Simulation summary

Within DFT (PBE), the (0001) surface of Ru3Ga intermetallic (space group P63/mmc) (10.8 Å film) (remark: doubtful: it includes the strain energy of another functional's geometry) is found to have a surface formation energy of 1.55 J/m2.
The (100) surface of alpha-CdSO4 (space group Pmn21) (9.8 Å film) was studied in DFT (PBE) (remark: doubtful: it includes the strain energy of another functional's geometry), where its surface formation energy equals 0.44 J/m2.
Within DFT-LDA, the (110) surface of ordered Ta0.5Nb0.5Ru (space group P4/mmm) (8.6 Å film) (remark: doubtful: it includes the strain energy of another functional's geometry) is found to have a surface formation energy of 2.94 J/m2.
The (010) surface of Al2GaPAs2 (space group Imm2) (12.0 Å film) was studied in LAK (remark: doubtful: it includes the strain energy of another functional's geometry), where its surface formation energy equals 0.91 J/m2.
Within vdW-DF-cx, the (001) surface of AlPO4 (space group P21) (13.5 Å film) (remark: doubtful: it includes the strain energy of another functional's geometry) is found to have a surface formation energy of 0.93 J/m2.
The (10-10) surface of RuIr intermetallic (space group P-3m1) (7.0 Å film) was studied in MACE-MPA-0 (machine-learned potential), where its surface formation energy equals 2.77 J/m2.
Within PET-MAD-S 1.6 (machine-learned potential), the (10-10) surface of Zr2CN (space group P-3m1) (8.4 Å film) is found to have a surface formation energy of 2.55 J/m2.
Within rigid-ion Morse (force field), the (001) surface of TiGeO4 (space group P21/c) (7.4 Å film) is found to have a surface formation energy of 1.92 J/m2.
Within DFT (PBE), the (11-20) surface of PbSnTe2 (space group R-3m) (4.6 Å film) is found to have a surface formation energy of 0.16 J/m2.
The (110) surface of ordered Zr0.5Ti0.5Si (space group Pmn21) (9.7 Å film) was studied in DFT-LDA, where its surface formation energy equals 2.28 J/m2.
The (11-20) surface of Sn2SSe (space group R-3m) (6.3 Å film) was studied in r2SCAN meta-GGA, where its surface formation energy equals 0.50 J/m2.
Within DFT (PBE), the (110) surface of indium telluride (InTe) (space group C2/m) (12.4 Å film) (remark: doubtful: it includes the strain energy of another functional's geometry) is found to have a surface formation energy of 0.08 J/m2.
Within DFT (PBEsol), the (110) surface of tetrataenite (FeNi) (5.2 Å film) is found to have a surface formation energy of 2.74 J/m2.
Within PET-OMat-S (machine-learned potential), the (110) surface of RuNiAl2 (space group P4/mmm) (12.6 Å film) is found to have a surface formation energy of 1.88 J/m2.
Within r2SCAN+D3(BJ), the (110) surface of CaGeN2 (space group I-42d) (7.7 Å film) (remark: doubtful: it includes the strain energy of another functional's geometry) is found to have a surface formation energy of 1.69 J/m2.
The (010) surface of monoclinic Cu2GeS3 (space group Cc) (16.7 Å film) was studied in PW91 (remark: doubtful: it includes the strain energy of another functional's geometry), where its surface formation energy equals 0.44 J/m2.
Within DFT (PBE), the (001) surface of CrB-type VB (space group Cmcm) (7.4 Å film) is found to have a surface formation energy of 3.89 J/m2.
Within r2SCAN meta-GGA, the (11-20) surface of sodium tin nitride (NaSnN) (space group P63mc) (5.0 Å film) (remark: doubtful: it includes the strain energy of another functional's geometry) is found to have a surface formation energy of 0.89 J/m2.
Within DFT (PBE), the (110) surface of Li2GeO3 (space group Cmc21) (14.3 Å film) (remark: doubtful: it includes the strain energy of another functional's geometry) is found to have a surface formation energy of 0.84 J/m2.
Within DFT (PBEsol), the (100) surface of Ta5MoC6 (space group C2/m) (9.4 Å film) is found to have a surface formation energy of 3.48 J/m2.
Within DFT (PBEsol), the (11-20) surface of aluminum niobium nitride (AlNbN2) (space group R-3m) (8.7 Å film) is found to have a surface formation energy of 2.88 J/m2.
The (100) surface of ordered In0.6Al0.4P (space group I-4m2) (6.1 Å film) was studied in DFT (PBE) (remark: doubtful: it includes the strain energy of another functional's geometry), where its surface formation energy equals 0.74 J/m2.
Within RPBE, the (001) surface of hafnium selenide (HfSe2) (space group P21/c) (6.6 Å film) (remark: doubtful: it includes the strain energy of another functional's geometry) is found to have a surface formation energy of 0.20 J/m2.
Within DFT (PBEsol), the (100) surface of ordered W0.5Mo0.5Si2 (space group C2/m) (7.9 Å film) (remark: doubtful: it includes the strain energy of another functional's geometry) is found to have a surface formation energy of 2.63 J/m2.